Simulation summary

Calculations on an O atom (neighbours Zn at 1.89 Å (which has 4 O), In at 2.07 Å (4 O), In at 2.15 Å (6 O); 2.56 Å from the defect) at interstitial H (charge -1; as H on metal; nearest metals In at 1.8 Å, In at 2.0 Å, Ga at 2.8 Å, Zn at 3.3 Å and Zn at 3.4 Å) in amorphous In-Ga-Zn-O (In:Ga:Zn = 4:2:3) with r2SCAN ΔSCF (remark: not checked against measurements; a learned potential made the glass; usually not the lowest form at this charge; includes a lasting rearrangement of the glass; without the cell's charged background, about 0.2 eV higher per unit of positive charge) yield an O 1s XPS binding energy shift vs. the mean over O atoms in the defect-free film of -0.40 eV.
With LAK ΔSCF on r2SCAN geometries, we obtain for an O atom (neighbours Ga at 1.81 Å (which has 4 O), Zn at 1.99 Å (4 O), Zn at 2.05 Å (4 O), Zn at 2.06 Å (3 O); 2.8 Å from the defect) at an O vacancy holding one H (charge +1; as H on metal; the missing O was bonded to 1 Ga and 2 Zn; nearest metals Ga at 1.9 Å, Zn at 2.1 Å, Zn at 2.2 Å, Zn at 3.0 Å and Ga at 3.0 Å) in amorphous InGaZnO4 of low density (5.24 g/cm³) (remark: not checked against measurements; a learned potential made the glass; includes a lasting rearrangement of the glass; without the cell's charged background, about 0.2 eV higher per unit of positive charge) an O 1s XPS binding energy shift vs. the mean over O atoms in the defect-free film of 0.92 eV.
Calculations on an O atom (in C5H2F6O2; bonded to H and C; donating an H bond to O) of reacted hexafluoroacetylacetone (enol) (turned into C6H5F6O2 (with CH3 from the slab, on Si)) on amorphous SiO<sub>2</sub> surface with Si-CH<sub>3</sub> species at an areal density of 4.1 nm⁻² (at a coverage of 0.69/nm²) with r2SCAN ΔSCF on r2SCAN+rVV10 geometries (remark: not checked against measurements; one small patch, and a learned potential made the glass; other products may be lower) yield a core-level O 1s binding-energy shift (relative to O bonded to H and C in gaseous Hhfac) of -1.85 eV, an initial-state part of the O 1s shift (relative to O bonded to H and C in gaseous Hhfac) of -1.18 eV and a final-state (screening) part of the O 1s shift (relative to O bonded to H and C in gaseous Hhfac) of -0.67 eV.
Calculations on an O atom (bonded to 1 H at 0.97 Å, 1 Zn at 2.14 Å and 2 In at 2.24 to 2.34 Å; bonded to the added H; 2.3 Å into the amorphous InGaZnO4 from the interface) at a Ga vacancy with added H (charge +1; spin moment 1 μB; 2.8 Å into the amorphous InGaZnO4 from the interface) in a stack of amorphous SiO<sub>2</sub>/amorphous InGaZnO<sub>4</sub> heterostructure with r2SCAN ΔSCF on HSE06 geometries (remark: atoms' shifts narrowly missed their lab check; one small model of the interface; the mean of any spin-split line; includes a wider rearrangement of the stack) yield an O 1s CLS vs. the same atom with the defect absent of 1.32 eV.
Calculations on the O atom (of those within 4 Å) whose 1s level changes most at an O vacancy holding two H (charge 0) in amorphous In-Zn mixed oxide with a molar In-to-Zn ratio of 1:1 with HSE06 ΔSCF on r2SCAN geometries (remark: not checked against measurements; a learned potential made the glass; some sites include a lasting rearrangement of the glass) yield an average O 1s binding energy shift of 4 sites with respect to the O average in the defect-free film of 0.10 eV, an O 1s core-level binding energy shift relative to the O average in the defect-free film (minimum over 4 sites) of -0.16 eV, a maximum ΔE<sub>B</sub>(O 1s) over 4 sites, referenced to the mean for O in the defect-free film of 0.44 eV and a 1σ spread of the O 1s core-level binding-energy shift over 4 sites of 0.25 eV.
Calculations on an O atom (of a hydroxyl; neighbours In at 2.18 Å (which has 6 O), Zn at 2.20 Å (6 O), In at 2.25 Å (6 O); H at 0.978 Å; 0.98 Å from the defect) at interstitial H (charge +1; as a hydroxyl; nearest metals In at 2.6 Å, Zn at 2.6 Å, In at 2.6 Å, In at 2.6 Å and In at 2.7 Å) in amorphous In-Ga-Zn-O (In:Ga:Zn = 5:1:3) with LAK ΔSCF on r2SCAN geometries (remark: a learned potential made the glass; without the cell's charged background, about 0.2 eV higher per unit of positive charge) yield an O 1s XPS binding energy shift vs. the mean over O atoms in the defect-free film of 1.65 eV.
With LAK ΔSCF on r2SCAN geometries, we obtain for a hydroxyl's O at an O vacancy holding two H (charge +2) in amorphous In-Ga-Zn oxide (In:Ga:Zn = 4:1:1) (remark: a learned potential made the glass; without the cell's charged background, about 0.2 eV higher per unit of positive charge; some sites include a lasting rearrangement of the glass) an average O 1s binding energy shift of 4 sites with respect to the O average in the defect-free film of 1.55 eV, an O 1s core-level binding energy shift relative to the O average in the defect-free film (minimum over 4 sites) of 1.38 eV and a maximum ΔE<sub>B</sub>(O 1s) over 4 sites, referenced to the mean for O in the defect-free film of 1.96 eV.
Calculations on an O atom (bonded to H and C) of intact adsorbed acetic acid on bare Ge(100), with buckled dimers (p(2×2)) (coverage 0.78 per nm²) with HSE06 ΔSCF on r2SCAN+rVV10 geometries (remark: not checked against measurements; less sure, as electrons probably drifted into a level that the hole pulls down) yield a XPS chemical shift of O 1s vs. O bonded to H and C in the free AcOH molecule of -1.24 eV.
Calculations on Ru on Zn's site in wurtzite ZnO (P63mc) (charge +2, atom: O with 1 Ru at 1.89 Å and 3 Zn at 2.05 to 2.11 Å, 1.9 Å from the defect) with r2SCAN ΔSCF (remark: such values missed their lab check) yield a ΔE<sub>B</sub>(O 1s) relative to the perfect crystal of 1.56 eV, an initial-state component of the oxygen 1s XPS chemical shift, referenced to the defect-free host of 1.98 eV and a final-state contribution to the O 1s core-level shift relative to the perfect crystal of -0.42 eV.
With r2SCAN ΔSCF on HSE06 geometries, we obtain for an O atom (bonded to 3 Al at 1.77 to 1.97 Å; 4.0 Å into the amorphous Al2O3 from the interface) in a stack of amorphous Al<sub>2</sub>O<sub>3</sub>/amorphous InGaZnO<sub>4</sub> heterostructure (remark: atoms' shifts narrowly missed their lab check; one small model of the interface; the band offset between the layers probably has the wrong sign) an oxygen 1s binding energy minus its average over the interior of the amorphous InGaZnO<sub>4</sub> layer of 1.09 eV.
With HSE06 ΔSCF on r2SCAN geometries, we obtain for a pair made of Si incorporated on the In sublattice and an O self-interstitial in c-indium oxide (charge -1, on the In site with 6 O at 2.13 to 2.23 Å, atom: O with 3 In at 2.07 to 2.10 Å and 1 O at 2.68 Å, 3.1 Å from the defect) (remark: such values missed their lab check) a ΔE<sub>B</sub>(O 1s) relative to the perfect crystal of -1.10 eV.
Calculations on an O atom (of a hydroxyl; neighbours Ga at 1.90 Å (which has 4 O), Zn at 2.00 Å (4 O); H at 0.975 Å; 0.97 Å from the defect) at an O vacancy holding two H (charge +2; as one H on metal and a hydroxyl; the missing O was bonded to 2 Ga and 1 Zn; nearest metals Ga at 1.9 Å, Ga at 2.0 Å, Zn at 2.9 Å, Ga at 3.3 Å and Ga at 3.3 Å) in amorphous In-Ga-Zn-O (In:Ga:Zn = 1:3:2) with r2SCAN ΔSCF (remark: a learned potential made the glass; without the cell's charged background, about 0.2 eV higher per unit of positive charge) yield an O 1s XPS binding energy shift vs. the mean over O atoms in the defect-free film of 1.89 eV.
With PBEsol ΔSCF on r2SCAN geometries, we obtain for a pair made of H in an interstitial position and H in an interstitial position in magnesium oxide (charge 0, atom: O with 1 H at 1.11 Å and 3 Mg at 1.92 to 1.93 Å, 1.1 Å from the defect) (remark: such values missed their lab check) a ΔE<sub>B</sub>(O 1s) relative to the perfect crystal of -0.20 eV.
With HSE06 ΔSCF on r2SCAN+rVV10 geometries, we obtain for an O atom (in C4H10AlO; bonded to C and Al) of reacted AlMe2(OiPr) (split into C4H10AlClO (with Cl from the slab, with no bond to the surface) and CH3 (on Si)) on Cl/Si(100)-(2×1) (1 ML, one Cl per dimer atom) (at a coverage of 0.85/nm²) (remark: not checked against measurements; other products may be lower) a ΔBE(O 1s) vs. O bonded to C and Al in AlMe2(OiPr)(g) of -0.53 eV.
With HSE06 ΔSCF, we obtain for an O atom (bonded to 2 Si at 1.62 to 1.63 Å with an angle of 142°; 5.1 Å into the amorphous SiO2 from the interface) in a stack of SiO<sub>2</sub>/Ge(001) (remark: atoms' shifts narrowly missed their lab check; one small model of the interface) an oxygen 1s binding energy minus its average over the interior of the amorphous SiO<sub>2</sub> layer of 0.12 eV.
Calculations on an O atom (bonded to 4 Al at 1.78 to 2.15 Å; 2.4 Å from the defect's centre; 4.9 Å into the amorphous Al2O3 from the interface at the Ga face (0001) of Al0.25Ga0.75N) at an O vacancy (charge 0; 3.9 Å into the amorphous Al2O3 from the interface at the N face (000-1) of Al0.25Ga0.75N) in a stack of Al2O3 on Al0.25Ga0.75N(0001) with PBEsol ΔSCF on HSE06 geometries (remark: atoms' shifts narrowly missed their lab check; one small model of the interface; the glass has partly ordered) yield an O 1s CLS vs. the same atom with the defect absent of -0.18 eV, a ΔE<sub>B</sub>^initial(O 1s) vs. the same atom without the defect of 0.19 eV and a screening part of the defect-induced O 1s core-level shift (same atom, with vs. without the defect) of -0.37 eV.